r2SCAN meta-GGA run on Nb3W2B6 [Cmmm] finished: width of the energy range where the principal components of Re ε differ in sign = 0.00 eV, avg. Im ε_inter for λ from 800 to 2500 nm = 53
r2SCAN meta-GGA run on NaBa2Cu3O6 [Fmmm] finished: principal EFG component Vzz at the Na site = 0.115 ×10²¹ V/m², EFG asymmetry parameter η at the Na site = 0.85, absolute value of eQV_zz/h at the sodium nucleus = 0.290 MHz, highest pure quadrupole resonance frequency of sodium = 0.161 MHz
r2SCAN meta-GGA run on Y5Ir4Ge10 [P4/mbm, no. 127] finished: Y 4d orbital occupancy per atom = 2.1, centre of gravity of the occupied Y 4d states with respect to the Fermi energy = -2.91 eV, Ir 5d orbital occupancy per atom = 8.1, centre of gravity of the occupied Ir 5d states with respect to the Fermi energy = -3.27 eV, Ge 4s orbital occupancy per atom = 1.4, centre of gravity of the occupied Ge 4s states with respect to the Fermi energy = -9.01 eV
r2SCAN meta-GGA run on Sc2Au6In [C2/m] finished: plasma frequency ωp = 3.98 eV, √⟨v_F²⟩ = 5.98 ×10⁵ m/s, λ × ρ0 = 20.2 ×10⁻¹⁶ Ω m², minimum plasma energy ħω_p = 2.94 eV, maximum plasma energy ħω_p = 4.83 eV, product of bulk resistivity and mean free path (ρ0λ) along the optimal axis = 14.0 ×10⁻¹⁶ Ω m²